{"formula": "a-InGaZnO (In:Ga:Zn = 1:2:1)", "case": "Ga atom (with a share of the trapped electrons; neighbours O at 1.88, 1.90 and 1.94 Å; nearest metal Ga at 2.52 Å; 1.66 Å from the defect) at an O vacancy (charge 0; the missing O was bonded to 3 Ga; nearest metals Ga at 1.5 Å, Ga at 1.7 Å, Ga at 2.6 Å, Ga at 3.4 Å and Zn at 3.4 Å)", "xc": "r2SCAN", "remark": "such values missed their lab check; a learned potential made the glass", "⁷¹Ga quadrupolar coupling constant C_Q [MHz]": -21.2, "ηQ": 0.66}